Calculated properties

monoclinic RbO₃(0 0 1) in P2₁/c, 3.7 Å thick layer by r2SCAN -> EA 3.91 eV
CrCo7 in Fm-3m, neutral Cr-on-Co antisite (next to 10 Co and 2 Cr), 32-atom cell by r2SCAN (remark: doubtful) -> average outward relaxation of the first-neighbor shell around the defect 0.008 Å, maximum change in position of a host atom 0.044 Å
orthorhombic Co₂SrO₃ in Cmmm by HISS (remark: doubtful) -> theoretical bandgap energy 3.12 eV
Sn₃In, (0001) surface slab, around 11 angstroms thick, outermost indium swapped out for aluminum by HSE06 -> theoretical bandgap energy 0.00 eV